Crystal & Case & Method & Remark & kB T² d ln k_des/dT for molecular desorption at 400 °C [eV] & log10[k_des,mol (s⁻¹)] at 250 °C & log10[k_des,mol (s⁻¹)] at 400 °C & log10[k_des,mol (s⁻¹)] at 550 °C \\
\hline
amorphous Al2O3 surface with an OH density of 7.2 nm⁻² & MoO2Cl2 adsorbed on a full inhibitor layer of (diethylamino)trimethylsilane (bound by SiMe3(NEt2) + H* → SiC3H9* + C4H11N; 2.7 per nm²), less one molecule per cell,, 1.11 nm² surface unit cell & transition-state theory on rev-vdW-DF2//r2SCAN+rVV10 & not checked against measurements; one patch of a glass that a learned potential made; the slab has a lower form; with estimated vibrations & 0.95 & 8.7 & 10.7 & 12.0 \\